{"compound": "solid In(C10H18NO2)2Cl (C10H18NO2 has SMILES CCOCCCN=C(C)C=C(C)[O-])", "system": "P21/c molecular solid, 4 f.u. in each primitive cell, hypothetical packing borrowed from the analogous gallium compound", "method": "rev-vdW-DF2", "shortest intermolecular In-C contact [Å]": 3.80}